Computed values

Formula; Symmetry; System; Theory; Longest distance from Ga to its first shell of neighbours [Å]; Change in volume [%]
AlGa2Sb3; Imm2, #44; at 3 gigapascals; PBE; 2.642; -5.475